First-principles data

gaseous Ru(Me-amd)2, name: bis(N,N'-dimethylacetamidinato)ruthenium
functional: binary-encounter-Bethe (BEB) theory on G0W0 levels//ωB97X-D3(BJ)
remark: not checked against measurements
total cross section for ionization by electron impact at 8 eV: 0.705 Å²
total cross section for ionization by electron impact at 10 eV: 2.55 Å²
total cross section for ionization by electron impact at 12 eV: 4.82 Å²
total cross section for ionization by electron impact at 15 eV: 9.02 Å²
total cross section for ionization by electron impact at 20 eV: 17.6 Å²
total cross section for ionization by electron impact at 30 eV: 29.6 Å²